an interstitial Co atom in porous organosilicate glass (SiCOH) with two methyls per three Si atoms (charge +1, Fermi level at the gap centre, ⟨lowest-energy site⟩ averaged over the simulation cells) was studied in HSE06 on r2SCAN geometries (remark: not checked against measurements; the glass is a bond-switching model), where its solution energy referenced to the isolated Co atom equals -1.56 eV.
Within rev-vdW-DF2, the reaction (CH3)3CNH2* → (CH3)3CNH* + H* on Si-terminated tetragonal MoSi2(112) is found to have a breaking N-H bond distance at the TS of 1.54 angstrom, a rigid-slab imaginary frequency at the first-order saddle point, given as a positive number of 1047 1/cm, a net charge on the adsorbate at the saddle point (Bader partitioning) of -0.65 e and a ZPE correction to the forward barrier of -0.22 eV.
A nitrogen interstitial in diamond (C) (charge -1, defect conc. 1E20 cm-3, w/o free-carrier scattering) was studied in HSE06 (partly with r2SCAN force constants) + T-matrix and Boltzmann transport (remark: the same calculation in r2SCAN missed its lab check on dopants that give free carriers; from a small supercell, whose images affect the defect strongly), where its κ_lat(200 K) equals 2200 W/(m·K), its κ_lat(400 K) equals 735 W/(m·K) and its κ_lat(600 K) equals 560 W/(m·K).
a pair of neutral S and Cd atoms in vacuum (lowest electronic state found, relative to the separated-atom limit) was studied in scalar-relativistic ωB97M-V (remark: not checked against measurements), where its E_int at R = 1.2 Å equals 46.36 eV, its E_int at R = 1.3 Å equals 30.16 eV, its E_int at R = 1.4 Å equals 19.36 eV, its E_int at R = 1.5 Å equals 12.04 eV, its E_int at R = 1.6 Å equals 7.096 eV and its E_int at R = 1.8 Å equals 1.624 eV.
Within harmonic transition-state theory on RPBE//rev-vdW-DF2, the reaction Cu(hfac)(cod)* → Cu(cod)* + hfac* on Cu(111) (cod: 1,5-cyclooctadiene, hfac: hexafluoroacetylacetonate) (remark: no saddle was found on the path) is found to have a log10 of the reactive sticking probability at 300 °C of -21.6.
A complex of the oxygen self-interstitial and a hydrogen interstitial in monoclinic ZrO2 (charge -1, C1 symmetry, atom: the defect's H, with 1 O and 2 Zr as neighbours) was studied in r2SCAN meta-GGA, where its H···A distance (A = nearest acceptor faced by O–H, here O) equals 1.95 angstrom, its O···O separation in the O–H···O contact with the nearest acceptor that the bond faces equals 2.88 angstrom and its donor–hydrogen–acceptor angle for O–H and the nearest acceptor it faces (O) equals 162 deg.
gaseous ScCl2(SMe)⁻ (doublet, anion of: dichloro(methanethiolato)scandium) was studied in ωB97X-D3(BJ), where its charge on the Sc atom from Hirshfeld population analysis (HPA) equals 0.18 e, its least positive Hirshfeld charge at a single Cl center equals -0.40 e, its highest net charge on an individual chlorine atom from Hirshfeld population analysis equals -0.39 e, its Hirshfeld charge on the methanethiolato ligand equals -0.40 e, its Sc Hirshfeld spin population equals 0.94 and its Hirshfeld ρs per Cl atom equals 0.02.
Within DFT (PBEsol), random substitution of ruthenium by aluminum in Ru (P63/mmc, hexagonal) (defect-to-lattice-site ratio 3.1:100) is found to have a density of states at the Fermi level of 0.81 states/(eV atom).
Within CCSD(T)//ωB97X-D3(BJ), the gas-phase dissociative ionization e⁻ + AlH(vinyl) → Al(vinyl) + H⁺ + 2 e⁻ (remark: not checked against measurements) is found to have a thermochemical threshold Eth(0 K) of 15.53 eV.
the gas-phase dissociation MoO2Cl(OEt)⁻ → MoO2Cl⁻ + OEt was studied in ωB97M-V//ωB97X-D3(BJ) (remark: not checked against measurements; unsure, as CCSD(T) disagrees; a ground state's spin is unsure; a structure keeps a stray imaginary mode), where its D(0 K) equals 3.57 eV.
Re2Al (I4/mmm, tetragonal) (stoichiometric compound) was studied in PBEsol + transition-state theory with r2SCAN vibrations (remark: the same calculation in r2SCAN missed its lab check on diffusion in compounds; the path's top is no true saddle, so the barrier is a little low; a lower path may exist), where its Arrhenius activation energy of the c-axis mass-transport diffusion coefficient of Re (not the tracer coefficient) at 300 °C equals 6.45 eV, its log10 of the mass-transport (non-tracer) diffusion coefficient of Re along the c axis in cm²/s at 100 °C equals -86.0, its log10 of the mass-transport (non-tracer) diffusion coefficient of Re along the c axis in cm²/s at 300 °C equals -55.6 and its log10 of the mass-transport (non-tracer) diffusion coefficient of Re along the c axis in cm²/s at 400 °C equals -47.2.
Within rev-vdW-DF2, CH3OH adsorbed on Mo(110) precovered with 1.7 PhEt per nm² (1.75 nm² cell, PhEt: ethylbenzene) (remark: this method missed its lab check on clean surfaces; the search may have missed a lower arrangement of the layer; the clean surface's cell may differ in width) is found to have a ΔΔE_ads vs. clean surface (positive = weaker binding) of 0.22 eV.
A Ga atom (neighbours O at 1.83, 1.83, 1.83 and 1.92 Å; nearest metal In at 2.93 Å) in InGaZnO4 quenched into the amorphous state at 3 K ps⁻¹ (quenched structure 7, no defects) was studied in r2SCAN meta-GGA (remark: not checked against measurements; a learned potential made the glass), where its initial-state Ga 1s core-level binding energy shift relative to the Ga average in the defect-free film equals 0.35 eV.
Within scalar-relativistic MP2, a pair of neutral Li and Mg atoms in vacuum (classical trajectories on the repulsive branch of the lowest potential curve found, at the stated c.m. energy) (remark: not checked against measurements) is found to have a transport cross-section σtr at E = 100 eV of 1.31 Å², a transport cross-section σtr at E = 300 eV of 0.594 Å², a transport cross-section σtr at E = 1000 eV of 0.184 Å² and a transport cross-section σtr at E = 3000 eV of 0.0557 Å².
Within r2SCAN+rVV10, a surface O atom (bonded to Si, and to In of the adsorbate; 0.4 Å below the adsorbate-free surface's top heavy atom; one of 2 alike) beside the adsorbed product of the step O-H* + O-InMe2* → (O)2InMe* + CH4 (earlier: InMe3 binds at O-H and loses Me as CH4) on non-crystalline SiO2 carrying 4.1 OH per nm² of surface (0.69 nm⁻² coverage) (remark: one small patch, and a learned potential made the glass; the surface is metastable, as it has a lower form; the product may have lower forms) is found to have an O-Si bond distance of 1.60 angstrom and an oxygen–indium bond distance to the adsorbate of 2.01 angstrom.
Ti(CH3)Cl2_ads → Ti(CH3)Cl_ads + Cl_ads on silicon-terminated TiSi2(111) with the C54 structure was studied in harmonic transition-state theory on rev-vdW-DF2 (remark: this method missed its lab check on barriers), where its log10 of the site-normalized backward rate constant in s⁻¹ at unit coverages, 300 °C equals 10.7.
Within scalar-relativistic r2SCAN, an isolated pair of neutral H and Ge atoms (lowest electronic state found, classical scattering by the repulsive part of the potential, by centre-of-mass energy) (remark: not checked against measurements) is found to have a transport cross-section σtr at E = 100 eV of 0.844 Å², a transport cross-section σtr at E = 300 eV of 0.368 Å², a transport cross-section σtr at E = 1000 eV of 0.132 Å² and a transport cross-section σtr at E = 3000 eV of 0.0414 Å².
Within HSE06 hybrid DFT, ScPtGe (Pnma) (r2SCAN structure, axes b < a < c) is found to have an a-axis ρ₀λ figure of merit in the constant-mean-free-path approximation of 22.1 ×10⁻¹⁶ Ω m², a ρλ along the b axis at constant λ of 11.3 ×10⁻¹⁶ Ω m², a product of bulk resistivity and electron mean free path for current along c, with constant mean free path of 31.2 ×10⁻¹⁶ Ω m² and a resistivity scaling figure of merit ρλ (constant-λ approximation, from orientation-averaged σ) of 18.1 ×10⁻¹⁶ Ω m².
Within ωB97X-D3(BJ), gaseous HfCl(OH) (name: chloro(hydroxo)hafnium) is found to have a Hf–Cl interatomic distance of 2.344 angstrom, a Hf–O interatomic distance of 1.899 angstrom and a bond angle ∠(Cl–Hf–O) of 156 deg.
OH⁻-mediated Ga–P bond scission in the GaP model cluster Ga(OH)2(H2O)-PH2 in water (no further explicit waters, etchant at 1 mol/L, hydrolysis) was studied in ωB97M-V/SMD//B3LYP-D4 (remark: this method missed its lab check; the metal has fewer neighbors than in many solids, so may react far more easily than its film; the metal may hold too few waters; with so few waters the separated reactants lie too high, so the etchant seems too reactive; ωB97M-V's barriers on metals are below measured ones), where its ΔG‡ at 25 °C (maximum rise in G from the reactants or any prior minimum) equals 94.5 kJ/mol and its log₁₀(k_TST/s⁻¹) per bond (25 °C, [etchant] = 1 M) equals -3.8.
Within optB88-vdW//rev-vdW-DF2, loss of N(CH3)3 from surface-bound AlH3(N(CH3)3), giving AlH3* + N(CH3)3*, on Al/Rh-terminated RhAl(110) (remark: the same calculation in rev-vdW-DF2 missed its lab check; it probably has a faster way to split) is found to have an activation energy from the adsorbed reactant of 0.89 eV and a saddle-point energy with respect to the gaseous reactant of -2.14 eV.
Within LDA on r2SCAN+rVV10 geometries, w-Ga0.500Sc0.500N with a 180° domain wall on (21-30) (IDB* domain wall, kink-to-kink distance 2½ cells, step carried by the kinks already present, one random site decoration over 216 sites) (remark: not checked against measurements) is found to have an EDW of 191 mJ/m².
the transition state of the gas-phase ligand exchange MoOF4 + SiH(CH3)3 → MoH(O)F3 + SiF(CH3)3 (singlet path) was studied in ωB97X-D3(BJ), where its breaking molybdenum–fluorine bond distance equals 2.07 angstrom, its Mayer bond order of the scissile molybdenum–fluorine bond equals 0.41, its breaking silicon–hydrogen bond distance equals 1.70 angstrom, its Mayer bond order of the scissile silicon–hydrogen bond equals 0.36, its length of the forming Mo–H bond equals 1.81 angstrom and its forming-bond Mo-H Mayer BO equals 0.55.
Within rev-vdW-DF2 on r2SCAN+rVV10 geometries, the reaction Hf-O + H2 → Hf-H + H-O of one molecule with one Hf-O bond in amorphous-phase HfO2 (bond selected as typical, Hf–O distance 2.2 Å, first shell of 8 O for the attacked Hf and 3 Hf for the leaving O, Hf–O–Hf angles involving the bond 103°, 144°) (remark: barely checked against measurements; a learned potential made the glass; other bonds change too; probably about 0.2 eV too low, to judge by coupled cluster on molecules; the search is unsure in glasses with a metal; the attacked bond doesn't fully break; a higher saddle may lie on the way) is found to have a TS energy (relative to the isolated molecule and bare glass) of 2.73 eV.